[DFT (PBEsol)] orthorhombic SiO2 (silicon(IV) oxide) in Ima2, No. 46, +1.5% biaxial strain in the (001) plane, other dimensions held (remark: doubtful): directionally averaged hole effective mass (harmonic mean) = 4.253 m_0